Calculations on the band of the antisymmetric deformation of CH3 bonded to Si (6 modes per cell) at the reacting site before the step O-SiMe3* + MoO2Cl2 → O-MoO2Cl* + SiMe3Cl (earlier: SiMe3(NMe2) binds at O-H and loses NMe2 as HNMe2) on SiO2(101) (α-cristobalite, 4.9 single silanols/nm²) (lateral cell size 1.6 nm²) with DFT (PBEsol) (remark: not checked against measurements) yield an infrared intensity (per cell, field normal to the surface) of 11 km/mol. Calculations on the band of the antisymmetric C-H stretch of CH2 bonded to C and Si (mixed with the antisymmetric C-H stretch of CH2 bonded to two C; one mode per cell) at the reacting site after the step Si-H* + Si(nPr)Cl3 → Si-Si(nPr)Cl2* + HCl on Si(100)-(2×1), with one H on each dimer atom (1.2 nm² cell) with r2SCAN+rVV10 (remark: not checked against measurements; the product may have lower forms) yield an infrared intensity (per cell, field normal to the surface) of 1.8 km/mol.